First-principles data

With TASK on r2SCAN geometries, we obtain for β-Ga2O3 (C2/m) with Ti on 8.33% of the Ga sites (3.2×10²¹ cm⁻³) (periodic array of neutral dopants, site beside 6 O, at the undoped r2SCAN lattice, no spin-orbit coupling) (remark: not checked against measurements) a computed mean energy of the majority-spin Ti d level in the gap (above the valence band edge) of 3.88 eV, a computed bottom of the majority-spin Ti d level in the gap (above the valence band edge) of 3.80 eV, a computed top of the majority-spin Ti d level in the gap (above the valence band edge) of 3.95 eV, a filling of the majority-spin Ti d level in the gap of 100 % and a share on Ti of the majority-spin Ti d level in the gap of 89 %.